Calculated properties

a free-standing (001) film of 8 cation layers cut from tetragonal (P42/nmc) ZrO2, indexed on a 3.6 × 3.6 × 5.2 Å cell, with 2 × (O replaced by 2 F) on each face per 26 Å² cell
functional: HSE06 on r2SCAN+rVV10 geometries
remark: not checked against measurements; the film left that phase as it relaxed, and what it became depends on the search; the k-mesh can miss a band edge
average ionization potential of the two surfaces: 9.43 eV
electron affinity averaged over both surfaces: 3.80 eV
theoretical band gap (counting any surface states): 5.62 eV

ZrO2:Ca (3.12 cat%) in the monoclinic P21/c phase with compensating V_O on 1.56% of sites, lattice-matched to the polar phase's (111) plane under +3% biaxial strain, own minimum-energy orientation, cation disorder from a single Zr31CaO63 SQS
functional: r2SCAN
remark: not checked against measurements
pseudocubic lattice parameter, shortest axis: 5.021 Å
second-longest pseudocubic lattice parameter: 5.193 Å
length of the longest pseudocubic cell edge: 5.376 Å

AlHMe2 adsorbed on α-quartz SiO2(0001) with 9.7 geminal silanols per nm², intact molecule, surface coverage 0.70 nm^-2
functional: r2SCAN+rVV10
shortest Al_ads–O_surf bond distance: 1.97 Å
largest adsorption-induced change in Al-H bond length: 0.048 Å
largest adsorption-induced change in Al-C bond length: 0.020 Å

SiH3Cl_ads → SiH2Cl_ads + H_ads on silicon-terminated CoSi2(111)
functional: rev-vdW-DF2
remark: DFT didn't follow the whole path
TS Si···H distance (bond cleavage): 1.53 Å
absolute value of the transition-state imaginary frequency, frozen slab: 81 1/cm
net Bader charge of the adsorbate at the transition state: 0.00 e
zero-point vibrational energy correction to the forward reaction barrier: -0.04 eV

polar tetragonal (P4mm) BaTiO3(001) slab between the (001) faces of two short-circuited gold electrodes, 17 cation planes thick, ending in TiO2, fcc Au strained to fit the film, abrupt single-domain model
functional: r2SCAN+rVV10
remark: not checked against measurements
electrode ε2 (lower principal value, matched to film, tensile +): -3.6 %
higher principal epitaxial strain of the electrode on the film (tensile positive): -3.6 %

monoclinic HfO2, Mo incorporated on the Hf sublattice (Mo_Hf), defects of charge +2 at 1 x 10^20 /cm^3, no scattering by free electrons or holes, axis convention c > b > a
functional: HSE06 (partly with r2SCAN force constants) + T-matrix and Boltzmann transport
remark: the same calculation in r2SCAN missed its lab check on dopants that give free carriers; the defect's scattering is probably a little low; the host's anharmonic force constants fit less well than usual
κL along a at 300 K: 11.8 W/(m K)
lattice thermal conductivity along the b axis at 300 K: 12.5 W/(m K)
lattice thermal conductivity perpendicular to the ab plane at 300 K: 10.1 W/(m K)

the gas-phase reaction SbMe3 + HF → SbMe2F + CH4
functional: ωB97M-V//PBE0-D3(BJ)
remark: not checked against measurements
enthalpy of reaction at 298 K: -85.0 kJ mol⁻¹
free energy change ΔG for the reaction at 298 K, 1 bar: -87 kJ mol⁻¹
free energy change ΔG for the reaction at 500 K, 1 bar: -88 kJ mol⁻¹
free energy change ΔG for the reaction at 700 K, 1 bar: -88 kJ mol⁻¹

hexagonal LuNi2Al3 in No. 191, r2SCAN-optimized geometry
functional: r2SCAN
ballistic-limit conductance per cross-sectional area, current crossing the (0001) plane: 0.494 ×10¹⁵ S/m²
ballistic-limit conductance per cross-sectional area, current crossing the (10-10) plane: 0.428 ×10¹⁵ S/m²
ballistic-limit conductance per cross-sectional area, current crossing the (11-20) plane: 0.425 ×10¹⁵ S/m²
ballistic-limit conductance per cross-sectional area, current crossing the (10-11) plane: 0.510 ×10¹⁵ S/m²

clean GaN(0001) with N adatoms, strained by +1.5% in its plane, reaction 2 N (adatoms) → N2(g) (desorption of a group V dimer) at two adatoms in neighbouring hollows (bare N and bare N), not counting the cost of moving one adatom there from the 2×2 pattern, 1.08 nm² cell
functional: transition-state theory on r2SCAN+rVV10
remark: not checked against measurements; a spin crossing wasn't calculated; its electronic state is in doubt
log₁₀ of the first-order rate constant for barrier crossing at 700 °C, in s⁻¹: -1.2
log₁₀ of the first-order rate constant for barrier crossing at 900 °C, in s⁻¹: 1.3
log₁₀ of the first-order rate constant for barrier crossing at 1100 °C, in s⁻¹: 3.2

CH2CHCH2 adlayer on the Pt(111) surface, surface cell area 1.29 nm²
functional: optB88-vdW//rev-vdW-DF2
remark: a forced packing, past saturation
average formation energy per adsorbate at a coverage of 7.0 nm⁻², relative to gas-phase CH4 and H2: 3.01 eV

clean Si(001)-2×1 whose outermost atomic layer is Sb, reaction Bi (adatom) + Sb (top layer) → Bi (top layer) + Sb (adatom) (incorporation of an adatom), 2.36 nm² surface cell
functional: r2SCAN+rVV10
remark: includes a rearrangement of the surface
bond length averaged over the top-layer Bi atom's bonds to the host lattice: 2.80 Å

complex of two neighboring same-plane Se vacancies in a suspended monolayer of puckered GeSe
functional: r2SCAN+rVV10
remark: the same atoms are lower as another defect; such values missed their lab check
(+/0) level relative to the valence band maximum: 0.02 eV
(+/0) level's depth below the conduction band minimum: 1.59 eV
position of the +1/0 defect transition level relative to E_vac: -4.97 eV
(0/-) level relative to the valence band maximum: 1.25 eV
(0/-) level's depth below the conduction band minimum: 0.36 eV
position of the 0/-1 defect transition level relative to E_vac: -3.74 eV

vapor-phase abstraction reaction of SiH2I2 with hydrogen atoms producing SiH2I and HI
functional: transition-state theory with Eckart tunneling on ωB97M-V//ωB97X-D3(BJ)
log10 of the per-collision reaction probability at 100 °C in the high-pressure limit: -5.4
log10 of the per-collision reaction probability at 200 °C in the high-pressure limit: -4.6
log10 of the per-collision reaction probability at 300 °C in the high-pressure limit: -4.1
log10 of the per-collision reaction probability at 400 °C in the high-pressure limit: -3.7

polar o-Hf0.5Zr0.5O2 with 9.38% of the cations replaced by Ce, zero external stress, random alloy modelled by one Zr15Hf14Ce3O64 SQS
functional: r2SCAN+rVV10
average Born effective charge of Ce: 5.51 e
average Born effective charge of Hf: 5.29 e
average Born effective charge of Zr: 5.38 e
average Born effective charge of O: -2.68 e

rhombohedral ZnInGaO4 in No. 160, Cr interstitial (Cr_i)
functional: r2SCAN with HSE06 band edges
remark: a lower state may be missing; less sure for a partly filled d or f shell; a charge may not be stable; an unsure finite-size correction; the carriers may be the host's own; the host's gap may be too narrow; the guest may have taken a host atom's site
(5+/4+) level relative to the valence band maximum: 0.24 eV
(5+/4+) level's depth below the conduction band minimum: 2.79 eV

N adsorbed on Si(100)-(2×1):Cl, one Cl per dimer atom, areal density of adsorbates: 0.85 nm⁻²
functional: r2SCAN+rVV10
remark: the gap nearly closes, so it's sensitive to the cell and method; a bond of the surface opens
shortest N_ads–Si_surf bond distance: 1.65 Å

adsorbed AlClI2 on Al/Ir-terminated IrAl(110)
functional: rev-vdW-DF2
smallest bond length between Al of the adsorbate and Ir of the surface: 2.40 Å
shortest Al(adsorbate)–Al(surface) bond length: 3.13 Å
smallest bond length between I of the adsorbate and Ir of the surface: 2.77 Å
smallest bond length between I of the adsorbate and Al of the surface: 3.20 Å
r(Al–Cl) within the adsorbate: 2.12 Å
longest aluminum-iodine bond length in the adsorbate: 2.93 Å

polar orthorhombic (Pca21) Hf0.5Zr0.5O2 with Ca on 3.12% of the cation sites and compensating vacancies on 1.56% of the O sites, clamped to the polar phase's (001) plane at -3% biaxial strain, in its own lowest orientation, one quasi-random Zr16Hf15CaO63 cell
functional: r2SCAN+rVV10
remark: not checked against measurements
pseudocubic lattice parameter, shortest axis: 4.894 Å
second-longest pseudocubic lattice parameter: 5.095 Å
length of the longest pseudocubic cell edge: 5.314 Å

tetragonal Ta2Si in No. 140, interstitial Si (Si_i)
functional: r2SCAN
remark: not checked against measurements
effective defect formation energy in the stoichiometric compound at 300 °C: 5.33 eV

a-In–Ga–Zn–O with cation ratio In:Ga:Zn = 1:2:1, O atom (bonded to 1 In and 2 Ga; to 2 In and 2 Ga without the defect; 2.70 Å from the defect) at interstitial H (charge -1; as a hydroxyl; nearest metals Ga at 2.3 Å, In at 2.5 Å, Ga at 2.6 Å, In at 2.8 Å and Ga at 2.9 Å)
functional: r2SCAN
remark: such values missed their lab check; a learned potential made the glass; it may ionize in a larger cell; metals trap two of the electrons, and in HSE06 such forms are almost never as stable as charge +1; includes a lasting rearrangement of the glass
C_Q(¹⁷O): 4.97 MHz
electric-field-gradient (EFG) asymmetry η: 0.33

gaseous IrS⁻, triplet, anion of: iridium monosulfide
functional: PBE0-D3(BJ)//ωB97X-D3(BJ)
remark: the singlet is spin-contaminated, so the true gap is probably about twice this
ΔE_elec(singlet − triplet): 0.24 eV

bare (110)-oriented tungsten surface, O atom (bonded to H and C, and to W of the surface) of intact adsorbed EtCOOH, adsorbed at an areal density of 0.88/nm²
functional: RPBE ΔSCF on r2SCAN+rVV10 geometries
remark: its lab check passed, but had no case like this
O 1s BE (vs. EF, one-point calibration to experiment): 533.29 eV

bare (0001)-oriented cobalt surface, ordered monolayer of the sulfonic acid C4H10O3S (R-SO3H → RSO3* + ½ H2, R = butyl), coverage 4.76 molecules nm⁻², 1 per surface cell
functional: rev-vdW-DF2
remark: not checked against measurements
ΔE_rxn per molecule (vs uncoated surface + gas, negative if favourable): -1.58 eV
area-normalised energy of reaction between the uncoated substrate and the vapour (negative when exothermic): -7.5 eV/nm²
bare-surface work function Φ0: 5.23 eV

[AlF(H2O)5]2+ in water, octahedral, spin multiplicity 1
functional: ωB97M-V/SMD//B3LYP-D4 with no outer waters
ε_HOMO: -12.737 eV
LUMO eigenvalue (state may have diffuse character): 0.251 eV
ΔE_solv (continuum model): -1036.5 kJ mol⁻¹
total dipole moment (COM origin): 12.92 D